DFT results

When the initial uptake of Mo(CO)6 after the inhibitor butylphosphonic acid (100 Pa; a layer with a one-molecule gap in each cell wherever it stays) on bare Mo(110) as against amorphous SiO2 with 4.1 × 10¹⁴ OH/cm² (partial pressure of the precursor: 10 Pa) is calculated with transition-state theory on optB88-vdW//r2SCAN+rVV10 (no better than guessing on published processes) (remark: r2SCAN+rVV10 missed its lab check on sticking probabilities; first steps on ideal surfaces, not a film's selectivity; one patch of a glass that a learned potential made; the limits are for a further step that takes 1 s or no time; the slab has a lower form; this approach missed its lab check on selectivity; uptake on Mo(110) may be too low; uptake on SiO2 may be too high), the lower limit of the common logarithm of the Mo(110)-to-SiO2 uptake-rate ratio at 150 °C is -70.8 and the upper bound of log_10(r_Mo(110)/r_SiO2), r = uptake rate, at 150 °C is -64.7.